First-principles data

HSE06 hybrid DFT run on monoclinic Li4CdGe2Te3Se4 (space group No. 5) finished: calculated band gap = 2.4 eV